Calculated properties

Sr2V2O5 (Pnma) / r2SCAN+U (remark: the magnetic order is undecided) / net spin moment 0.00 μB per atom
hexagonal GaFe2Ti2C3 (P63/mmc, no. 194) / r2SCAN / net spin moment 0.00 μB per atom
double perovskite Ca2FeOsO6 (P21/c) / r2SCAN+U / V/N 11.4 Å^3/atom
cubic Mn3V3C (110) surface (Fd-3m, no. 227) / r2SCAN / specific surface energy 2.48 J m-2
cubic Pt3Th (Pm-3m, no. 221) / r2SCAN / shear modulus 43 GPa / modulus of elasticity 119 GPa
triclinic VRuYO6 (P-1, no. 2) / r2SCAN / density of states at the Fermi energy 0.162 per eV per atom
monoclinic Nb4Si (C2/m, no. 12) / r2SCAN / formation energy from the elements -0.33 eV atom⁻¹
tetragonal ZnTc2Si3 (P4/nmm, no. 129) / r2SCAN / density 7.24 g/cm3 / formation energy with respect to competing phases 63 meV atom⁻¹ / cohesive energy Ec 5.08 eV atom⁻¹ / density of states at the Fermi energy 0.45 per eV per atom
Cu2ScO4 (I41/a) / r2SCAN / site magnetic moment (max.) 0.56 μ_B / saturation magnetization 0.00 T
orthorhombic MnGeSbO6 (Pmn21, no. 31) / r2SCAN+U / formation energy from the elements -1.76 eV atom⁻¹
orthorhombic Fe3Mn4S7 (Pmmn, no. 59) / PBEsol (remark: the magnetic order is undecided) / net spin moment 0.00 μB per atom
cubic VScN2 (Fd-3m, no. 227) / PBEsol (remark: the magnetic order is undecided) / site magnetic moment (max.) 0.25 μ_B / saturation magnetization 0.00 T / magnitude of the spin polarization at the Fermi level 0.00 % / min(E_non-FM) − EFM 0.0 meV per magnetic atom
tetragonal ZrMnSe3 (P4/nmm, no. 129) / r2SCAN+rVV10 (remark: the magnetic order is undecided) / net spin moment 0.05 μB per atom
monoclinic CoCuNa2F7 (C2/c, no. 15) / r2SCAN+U / V/N 12.3 Å^3/atom
CaNb3O6 (Immm), (100) surface / r2SCAN / specific surface energy 0.83 J m-2
monoclinic Ir2PdS4 (P21/c, no. 14) / r2SCAN+rVV10 / V/N 16.6 Å^3/atom
MoB2O6 (Cm) / r2SCAN / formation energy from the elements -2.23 eV atom⁻¹
rhombohedral In3As4F9 (R-3m, no. 166), start: HSE06 / G0W0 from HSE06 / lowest direct HSE06+G0W0 bandgap 2.35 eV / difference between the lowest direct and fundamental band gaps (E_dir − Eg) from G₀W₀ on top of HSE06 0.00 eV
triclinic LaSi3As5 (P-1, no. 2) / r2SCAN+rVV10 / net spin moment 0.00 μB per atom
monoclinic Bi2Au4S (Pm, no. 6) / r2SCAN+rVV10 / formation energy from the elements -0.06 eV atom⁻¹
tetragonal Al2GaCo (P42/mnm, no. 136) / r2SCAN / formation energy from the elements -0.30 eV atom⁻¹
rhombohedral Sn2MgAs2 (R-3m, no. 166) / r2SCAN / compression modulus 51 GPa
monoclinic Pd5Te4 (P2/c, no. 13) / r2SCAN+rVV10 / density 8.62 g/cm3 / formation energy with respect to competing phases 166 meV atom⁻¹ / cohesive energy Ec 3.80 eV atom⁻¹ / density of states at the Fermi energy 0.48 per eV per atom
hexagonal Nb2TaC3 (P63/mmc, no. 194) / r2SCAN / formation energy from the elements -0.66 eV atom⁻¹